Simulation summary

With HSE06, we obtain for CrMn2Si (space group P4/mmm) (remark: doubtful: a missing or small moment may come from starting with too little spin, or none) a D(E) averaged from about 0.4 eV below to about 0.4 eV above E$_F$ of 0.246 states/eV per atom.
Calculations on Ti4Nb3 (space group P21/m) with PBEsol yield a D(E) averaged from about 0.4 eV below to about 0.4 eV above E$_F$ of 1.589 states/eV per atom.